DFT results

## LaZn₅(101̄0)/ilmenite-type CaSnO₃(101̄4), fit 2
r2SCAN+rVV10 results
remark: this method failed a lab check: work of separation
work of separation: 2.08 J m-2

## P-3m1 Sm2O2S(01-11) on Cmc21 Bi2SiO5(100)
r2SCAN+rVV10 results
work of separation: 1.30 J m-2
minimum atom–atom distance between film and substrate: 2.25 Å
interface dipole: -0.399 eV

## In(101)/Sc₂C(0001)
r2SCAN+rVV10 results
work of separation: 2.32 J m-2
minimum atom–atom distance between film and substrate: 3.15 Å
work function of In minus that of Sc₂C: -0.259 eV

## KBr(100)/SrTe(100)
r2SCAN+rVV10 results
work of separation: 0.548 J m-2
minimum atom–atom distance between film and substrate: 3.27 Å
interface dipole: -0.955 eV

## I4/mcm Fe2B(101) on Pna21 ZnGeN2(100)
r2SCAN+rVV10 results
remark: this method failed a lab check: work of separation
work of separation: 2.68 J m-2

## ZnTiO₃(0001)/SrO(100)
r2SCAN+rVV10 results
work of separation: 1.23 J m-2
minimum atom–atom distance between film and substrate: 1.91 Å
interface dipole: 0.771 eV

## wurtzite-type BeO(112̄0) covered by Ni(001)
r2SCAN+rVV10 results
remark: this method failed a lab check: a work of adhesion's change between two substrates
work of separation: 1.14 J m-2
metal–substrate work of adhesion W_a (not exceeding 2σ_metal): 1.14 J m-2
contact angle θ: 128 deg
measured: Ni on BeO: work of adhesion 0.965 J/m² (liquid metal, sessile drop)

## cubic CdSe(110)/Mg₂NF(001)
r2SCAN+rVV10 results
work of separation: 0.713 J m-2
minimum atom–atom distance between film and substrate: 2.28 Å
interface dipole: 1.45 eV

## R-3m Bi2Te2Se(0001) on P-3m1 Hf2N2S(0001)
r2SCAN+rVV10 results
work of separation: 0.327 J m-2
minimum atom–atom distance between film and substrate: 3.34 Å
interface dipole: -0.213 eV

## Cu₂MgSiSe₄(010)/monoclinic BiVO₄(111̄)
r2SCAN+rVV10 results
work of separation: 0.379 J m-2
minimum atom–atom distance between film and substrate: 1.95 Å
interface dipole: 0.562 eV

## rutile-type SnO₂(101) covered by Sn(100)
r2SCAN+rVV10 results
remark: this method failed a lab check: a work of adhesion's change between two substrates
work of separation: 1.28 J m-2
metal–substrate work of adhesion W_a (not exceeding 2σ_metal): 1.19 J m-2
contact angle θ: 0 deg

## Imma Zn2SnO4(010) [spinel (110)] on F-43m CdS(110)
r2SCAN+rVV10 results
work of separation: 1.36 J m-2
minimum atom–atom distance between film and substrate: 2.20 Å
interface dipole: -0.196 eV

## PrB₆(111)/Ru(0001)
r2SCAN+rVV10 results
work of separation: 3.37 J m-2
minimum atom–atom distance between film and substrate: 2.07 Å
work function of PrB₆ minus that of Ru: -0.968 eV

## Zr₂Si(211)/LaMg₂(111)
r2SCAN+rVV10 results
work of separation: 2.29 J m-2
minimum atom–atom distance between film and substrate: 2.63 Å
work function of Zr₂Si minus that of LaMg₂: 0.942 eV

## P63/mmc Zr(10-11) on P-6m2 TaN(10-10)
r2SCAN+rVV10 results
work of separation: 3.88 J m-2
minimum atom–atom distance between film and substrate: 2.05 Å
work function of Zr minus that of TaN: -1.57 eV

## CaMg₂N₂(0001)/BaSnO₃(100)
r2SCAN+rVV10 results
work of separation: 2.03 J m-2
minimum atom–atom distance between film and substrate: 2.04 Å
interface dipole: -1.23 eV